* HfCoSi3(1 0 0) slab (Cmmm, No. 65), 5.7 Å film: r²SCAN work function 4.8 eV
* LaYPt2 (Amm2), (010) surface, 11.5 Å film: HSE work function 3.2 eV
* Mn4Co3Ni (P4/mmm), (110) surface, 6.0 Å film: r²SCAN+rVV10 work function 4.4 eV
* Ba2SrMg (P4mm), (110) surface, 12.0 Å film: r²SCAN work function 2.5 eV
* OsAl, slab cut parallel to the (110) plane, about 11 Å thick: r²SCAN work function 4.9 eV
* WNi3Zn2(1 1 0) slab (P4/mmm, No. 123), 7.5 Å film: HSE12s work function 4.5 eV
* Sc5SbSe5 (C2/m), (100) surface, 11.5 Å film: LDA work function 4.1 eV
* MgRuRhSi (F-43m), (110) surface, 10.5 Å film: r²SCAN+SOC work function 4.3 eV
* Sc6In2O(1 1 1) slab (Fm-3m, No. 225), 10.3 Å film: r²SCAN+D3(BJ) work function 3.9 eV
* Fe2Al(1 0 0) slab (I4/mmm, No. 139), 7.2 Å film: r²SCAN work function 3.8 eV
* Zr2Rh2In(1 0 0) slab (P4/mbm, No. 127), 3.7 Å film: GGA-PBEsol work function 3.6 eV
* RuNiSi(1 0 0) slab (Pnma, No. 62), 8.2 Å film: r²SCAN work function 4.3 eV
* MgZnGa (P-6m2), (11-20) surface, 13.0 Å film: PBEsol+D3(BJ) work function 4.3 eV
* GdScSi(1 0 0) slab (I4/mmm, No. 139), 4.2 Å film: HSE work function 3.0 eV
* BaPt(11-20) slab (P63/mmc, No. 194), 10.0 Å film: HSE12 (remark: doubtful) work function 2.1 eV
* BaIr(11-20) slab (R-3m, No. 166), 6.5 Å film: LDA (remark: doubtful) work function 1.8 eV